HSE06 gives Ce6Ga2ON in Fm-3m a magnetization M of 0.6 Bohr magnetons per atom.
BLYP gives CaMgO2 in Pmmn a V/N of 12 Å³/atom.